Calculated properties

The (0001) surface of europium-intercalated graphite (EuC6) (terminated by Eu over 6 C) was studied in DFT-r2SCAN, where its work function equals 2.91 eV.
Within r2SCAN+rVV10 with HSE06 band edges, Nb on Mo's site in 3R-MoSeS [R3m] (in the growth that favours it most) is found to have a formation energy with Fermi level in mid gap of -0.40 eV.
The (112) surface of ordered BeTe0.5Se0.5 [P-4m2, No. 115] (terminated by Be2TeSe over Be2TeSe) was studied in DFT-r2SCAN, where its theoretical gap at face equals 2.16 eV.
Within r2SCAN with HSE06 band edges, a lanthanum interstitial (La_i) in La6WO12 [R-3, No. 148] (remark: further charges may be stable) is found to have a zero phonon line (hole capture at charge +2) of 3.06 eV, a relaxation energy (hole capture at charge +2) of 1.06 eV, a mean phonon energy (hole capture at charge +2) of 66 meV, a lower bound on the Huang Rhys factor (hole capture at charge +2) of 16.2, a classical barrier to nonradiative capture (hole capture at charge +2) of 0.94 eV and an emission peak if radiative (hole capture at charge +2) of 2.00 eV.
Within DFT-r2SCAN, the (111) surface of CaBe13 [Fm-3c] (ending in 3 Be over Be and, on the other side, ending in 3 Be over Ca) is found to have a mean surface energy of 2.43 J/m² and a mean tensile surface stress averaged over directions of 0.9 N/m.
Within DFT-r2SCAN, a neutral vacant oxygen site (Va_O) in EuMoO4F [P2_1/c, No. 14] (Wyckoff 4e, x = 0.5, y = 0.07, z = 0.66, oxygen-rich growth conditions) is found to have a defect formation energy of -0.39 eV.
Within DFT-r2SCAN, a single scandium impurity atom in titanium monosilicide [Cmcm, No. 63] (remark: it replaces Ti) is found to have a heat of solution at saturation of 0.29 eV and a change of volume of 5.5 Å³ per solute atom.
The (001) surface of Sr2RhO3 [Immm, No. 71] (terminated by O over Sr) was studied in DFT-r2SCAN, where its moment within spheres of topmost atoms (Rh) equals 0.46 μB.